tetragonal HfIrAu (I4mm) was studied in DFT-r2SCAN, where its interband ε2 (3 eV) equals 14 and its interband ε2 (5 eV) equals 15.
Pd2HfSb (P4/mmm) was studied in DFT-r2SCAN, where its interband ε2 (3 eV) equals 17 and its interband ε2 (5 eV) equals 9.5.
orthorhombic BaAg$_{2}$In$_{5}$ (Immm) was studied in DFT-r2SCAN, where its interband ε2 (0.5 eV) equals 52, its interband ε2 (0.75 eV) equals 52, its interband ε2 (1 eV) equals 59, its interband ε2 (1.25 eV) equals 48, its interband ε2 (1.5 eV) equals 42 and its interband ε2 (2 eV) equals 22.
Within r²SCAN+rVV10, orthorhombic SrGeBi (Cmcm) is found to have an interband ε2 (0.5 eV) of 37, an interband ε2 (0.75 eV) of 50, an interband ε2 (1 eV) of 46, an interband ε2 (1.25 eV) of 27, an interband ε2 (1.5 eV) of 16 and an interband ε2 (2 eV) of 11.
Within DFT-r2SCAN, tetragonal SrCu$_{5}$In (I$\bar{4}$m2) is found to have an interband ε2 (0.5 eV) of 113, an interband ε2 (0.75 eV) of 57, an interband ε2 (1 eV) of 34, an interband ε2 (1.25 eV) of 29, an interband ε2 (1.5 eV) of 28 and an interband ε2 (2 eV) of 9.8.
Within DFT-r2SCAN, Sr2NiPt2 (Immm) is found to have an interband ε2 (3 eV) of 7.8 and an interband ε2 (5 eV) of 7.1.
Within DFT-r2SCAN, cubic Ti$_{6}$RhAu (Pm$\bar{3}$) is found to have an interband ε2 (0.5 eV) of 75, an interband ε2 (0.75 eV) of 61, an interband ε2 (1 eV) of 56, an interband ε2 (1.25 eV) of 54, an interband ε2 (1.5 eV) of 41 and an interband ε2 (2 eV) of 22.
RbK2Te3 (No. 63) was studied in r²SCAN+rVV10, where its interband ε2 (3 eV) equals 1.5 and its interband ε2 (5 eV) equals 5.5.
rhombohedral Sr$_{2}$Ag$_{5}$Zn$_{12}$ (R$\bar{3}$m) was studied in DFT-r2SCAN, where its interband ε2 (3 eV) equals 6.9 and its interband ε2 (5 eV) equals 4.3.
Within r²SCAN+rVV10, monoclinic Y$_{6}$SbAs$_{2}$Se$_{3}$ (C2/m) is found to have an interband ε2 (3 eV) of 7.2 and an interband ε2 (5 eV) of 8.1.
Within DFT-r2SCAN, orthorhombic FeAl$_{3}$ (Cmcm) is found to have an interband ε2 (0.5 eV) of 25, an interband ε2 (0.75 eV) of 29, an interband ε2 (1 eV) of 23, an interband ε2 (1.25 eV) of 18, an interband ε2 (1.5 eV) of 12 and an interband ε2 (2 eV) of 11.
Within r²SCAN+rVV10, Sr2PdBi3 (Pmm2) is found to have an interband ε2 (3 eV) of 9.7 and an interband ε2 (5 eV) of 6.0.
orthorhombic Ba$_{2}$Pd$_{8}$As (Amm2) was studied in DFT-r2SCAN, where its interband ε2 (0.5 eV) equals 39, its interband ε2 (0.75 eV) equals 35, its interband ε2 (1 eV) equals 33, its interband ε2 (1.25 eV) equals 29, its interband ε2 (1.5 eV) equals 22 and its interband ε2 (2 eV) equals 18.
tetragonal Hf$_{4}$Ni$_{3}$As$_{8}$ (P$\bar{4}$m2) was studied in DFT-r2SCAN, where its interband ε2 (0.5 eV) equals 80, its interband ε2 (0.75 eV) equals 47, its interband ε2 (1 eV) equals 41, its interband ε2 (1.25 eV) equals 38, its interband ε2 (1.5 eV) equals 27 and its interband ε2 (2 eV) equals 21.
tetragonal La$_{2}$RuIn$_{8}$ (P4/mmm) was studied in DFT-r2SCAN, where its interband ε2 (3 eV) equals 11 and its interband ε2 (5 eV) equals 8.3.
orthorhombic SrGa$_{2}$Ge (Pnma) was studied in DFT-r2SCAN, where its interband ε2 (0.5 eV) equals 52, its interband ε2 (0.75 eV) equals 43, its interband ε2 (1 eV) equals 27, its interband ε2 (1.25 eV) equals 26, its interband ε2 (1.5 eV) equals 30 and its interband ε2 (2 eV) equals 25.
Within DFT-r2SCAN, Rh2HfGa (P4/mmm) is found to have an interband ε2 (0.5 eV) of 34, an interband ε2 (0.75 eV) of 29, an interband ε2 (1 eV) of 12, an interband ε2 (1.25 eV) of 11, an interband ε2 (1.5 eV) of 12 and an interband ε2 (2 eV) of 19.
Ra2ScIrO6 (Fm-3m) was studied in DFT-r2SCAN, where its interband ε2 (0.5 eV) equals 3.5, its interband ε2 (0.75 eV) equals 0.51, its interband ε2 (1 eV) equals 0.09, its interband ε2 (1.25 eV) equals 0.01, its interband ε2 (1.5 eV) equals 0.03 and its interband ε2 (2 eV) equals 2.7.
MnFeRh4Ga2 (P4/mmm) was studied in DFT-r2SCAN, where its interband ε2 (3 eV) equals 18 and its interband ε2 (5 eV) equals 6.8.
Within r²SCAN+U+rVV10, tetragonal RbCuBr$_{3}$ (I4/mmm) is found to have an interband ε2 (3 eV) of 0.32 and an interband ε2 (5 eV) of 0.81.
Within DFT-r2SCAN, hexagonal MgTa$_{3}$B$_{8}$ (P6/mmm) is found to have an interband ε2 (3 eV) of 15 and an interband ε2 (5 eV) of 8.0.
Within DFT-r2SCAN, hexagonal Nb$_{4}$GeC$_{2}$S (P$\bar{6}$m2) is found to have an interband ε2 (0.5 eV) of 52, an interband ε2 (0.75 eV) of 44, an interband ε2 (1 eV) of 39, an interband ε2 (1.25 eV) of 49, an interband ε2 (1.5 eV) of 38 and an interband ε2 (2 eV) of 19.
Within DFT-r2SCAN, Hf4GeC3 (P63/mmc) is found to have an interband ε2 (3 eV) of 12 and an interband ε2 (5 eV) of 8.2.
Within DFT-r2SCAN, orthorhombic Pd$_{5}$Sn$_{2}$ (Cccm) is found to have an interband ε2 (0.5 eV) of 119, an interband ε2 (0.75 eV) of 69, an interband ε2 (1 eV) of 36, an interband ε2 (1.25 eV) of 27, an interband ε2 (1.5 eV) of 22 and an interband ε2 (2 eV) of 17.
BaVO3 (Pm-3m) was studied in r²SCAN+U, where its interband ε2 (3 eV) equals 4.0 and its interband ε2 (5 eV) equals 5.4.
Within DFT-r2SCAN, tetragonal Mg$_{3}$In$_{5}$ (I4/mmm) is found to have an interband ε2 (3 eV) of 5.3 and an interband ε2 (5 eV) of 1.0.
cubic K$_{2}$NaMgF$_{6}$ (Fm$\bar{3}$m) was studied in DFT-r2SCAN, where its interband ε2 (3 eV) equals 0.00 and its interband ε2 (5 eV) equals 0.00.
Ca3Pt3CuAs4 (Pmmm) was studied in DFT-r2SCAN, where its interband ε2 (3 eV) equals 9.5 and its interband ε2 (5 eV) equals 7.0.
Within DFT-r2SCAN, cubic CrFeSb (F$\bar{4}$3m) is found to have an interband ε2 (3 eV) of 12 and an interband ε2 (5 eV) of 10.
tetragonal BaEu$_{2}$PtO$_{5}$ (P$\bar{4}$b2) was studied in DFT-r2SCAN, where its interband ε2 (0.5 eV) equals 13, its interband ε2 (0.75 eV) equals 5.3, its interband ε2 (1 eV) equals 2.7, its interband ε2 (1.25 eV) equals 2.1, its interband ε2 (1.5 eV) equals 1.2 and its interband ε2 (2 eV) equals 0.74.
monoclinic Sc$_{4}$Ni$_{3}$ (C2/m) was studied in DFT-r2SCAN, where its interband ε2 (0.5 eV) equals 56, its interband ε2 (0.75 eV) equals 45, its interband ε2 (1 eV) equals 31, its interband ε2 (1.25 eV) equals 24, its interband ε2 (1.5 eV) equals 19 and its interband ε2 (2 eV) equals 16.
Within DFT-r2SCAN, YAg6O8Cl (Fm-3m) is found to have an interband ε2 (0.5 eV) of 7.6, an interband ε2 (0.75 eV) of 5.9, an interband ε2 (1 eV) of 4.2, an interband ε2 (1.25 eV) of 2.5, an interband ε2 (1.5 eV) of 3.0 and an interband ε2 (2 eV) of 4.3.